First-principles data

## Cl-decorated regular Si-Si bond near the Si(001)/nitrided SiO2 interface, at a depth of 1.2 Å in the Si from interface 1
TASK results
remark: one site in one model; one charge is only metastable; the defect moves or rebonds away from this site; the same calculation in HSE06 missed its lab check
defect level (0/-1) above EV of silicon: -0.07 eV

## near-interfacial oxygen vacancy in the HfSiO4/Si(001) system, in a-HfSiO4 at a distance of 2.7 Å from interface 1, where the upper Si(001) surface meets HfSiO4, position coordinated to 2 Hf and 1 Si
TASK results
remark: one site in one model; includes a wider rearrangement of the stack; not converged with the cell's size; a lower structure may be missing; the same calculation in HSE06 missed its lab check
defect level (+2/0) above EV of silicon: 0.60 eV

## Si vacancy defect near the (001) Si/Si3N4 interface, 9.3 Å deep on the Si side of interface 1, 4 Si bonds at the site
r²SCAN results
remark: one site in one model; a nearby site is lower; a lower state of another sort isn't counted; the defect moves or rebonds away from this site; the same calculation in HSE06 missed its lab check
defect level (0/-1) above EV of silicon: 0.35 eV